{"formula": "monoclinic Bi₂Sb₂STe₅", "sg": "Pm, no. 6", "case": "ultrathin sheet, 1 layer", "xc": "PBE+D3", "remark": "doubtful", "E_vac − E_VBM [eV]": 5.35}
{"formula": "wurtzite indium monoantimonide", "sg": "P6₃mc, no. 186", "xc": "PBEsol+D3(BJ)", "computed bandgap [eV]": 0.00, "measured": "InSb (zincblende, F-43m): band gap 0.17 eV (300 K)"}
{"formula": "CuPt-ordered GaAs₀.₅Sb₀.₅", "case": "V_Ga (q = 0) center (next to 3 As and 1 Sb), 28-atom cell, from the pure elements", "xc": "PBEsol", "remark": "doubtful: it includes the strain energy of another functional's geometry", "formation energy E_f [eV]": 2.77}
{"formula": "orthorhombic LaSO (110) surface", "sg": "Cmce, no. 64", "case": "5.4 Å film", "xc": "PBE+D3(BJ)", "remark": "doubtful: it includes the strain energy of another functional's geometry", "γ_surf [J m-2]": 1.08}